Simulation summary

1. amorphous HfO2 with 6.7 OH per nm², inhibitor layer of 3-hexyne (bound by hexyne + H* → C6H11*), 1.19 nm² cell, 0.8 molecules per nm²: r2SCAN+rVV10 (remark: one patch of a glass that a learned potential made; this layer may not form) mean d(C-O) of the bonds to the surface 1.35 Å, mean Bader charge of the largest adsorbed fragment of a molecule 0.58 e, change in surface dipole moment per simulation cell from the uninhibited surface (positive when its positive end faces outward) -0.02 e Å